DFT results

* AgTe2Se (space group #139), uniaxial [001] strain of -3%: WC V/N 25.2 Å^3/atom
* Cd7Ge (space group #123): DFT (PBEsol) V/N 20.9 Å^3/atom
* Mo2W3Si10 (space group #69): PET-MAD-S 1.6 (machine-learned potential) formation energy -0.37 eV per atom
* L10 CuNi, biaxially strained by -2.4% in the (001) plane: DFT (PBE) minimum optical phonon frequency ω_min at the Γ point (imaginary modes negative) 181.2 cm⁻¹
* antiperovskite InCo3N, +2% [111] uniaxial strain, lateral dimensions fixed: DFT (PBE) N(E) within ~0.2 eV of E_F 0.578 states/eV per atom, spin polarisation near the Fermi level -43.80 %, maximum atom-resolved spin moment 0.987 Bohr magnetons, strain-induced change in total energy 3.903 meV atom⁻¹, axial stress under uniaxial loading (tensile positive) 6.002 GPa
* ZrGa3 (space group I4/mmm): PET-MAD-S 1.6 (machine-learned potential) (remark: without LO-TO splitting) highest optical phonon frequency at Γ 251 cm⁻¹
* MoNbN2 (space group #44), biaxially strained by +1.5% in the (001) plane: r2SCAN meta-GGA a-axis lattice constant 2.959 Å, lattice parameter b 11.59 Å, cell parameter along the c axis 4.990 Å, volumetric mass density 8.421 g cm⁻³, avg. NN distance r_NN 2.208 Å, minimum first-shell distance around Mo 2.206 Å
* Pd2SeS3 (space group Pc), -0.8% biaxial strain in the (001) plane: TPSS N(E) within ~0.4 eV of E_F 0.176 states/eV per atom